DFT results

diamond cubic silicon (Fd-3m, #227), complex formed by a Si vacancy and a Si vacancy, charge +1, spin 1/2, about C2h symmetry, nucleus: Si with 3 Si at 2.36 to 2.44 Å, 3.7 Å from the atom with the most spin, mean of 4 alike by r2SCAN on HSE06 geometries (remark: the ground state is unsure; not the lowest state that a search found; the isotropic part lacks core polarization) => ²⁹Si Fermi contact term -32.5 MHz, ²⁹Si anisotropic hyperfine parameter b (with A∥ = a + 2b) 1.50 MHz